amorphous InGaZnO4, In atom (neighbours O at 2.13, 2.19, 2.20, 2.20 and 2.27 Å; H at 1.94 Å; nearest metal Zn at 3.15 Å; 1.94 Å from the defect) at an O vacancy holding two H (charge +2; as one H on metal and a hydroxyl; the missing O was bonded to 3 In and 1 Ga; nearest metals In at 2.1 Å, In at 2.2 Å, Ga at 2.3 Å, In at 2.4 Å and Ga at 3.4 Å) by LAK on r²SCAN geometries (remark: such values missed their lab check, which had only other elements; a learned potential made the glass) => quadrupole coupling C_Q of ¹¹⁵In -137 MHz, field-gradient asymmetry η 0.22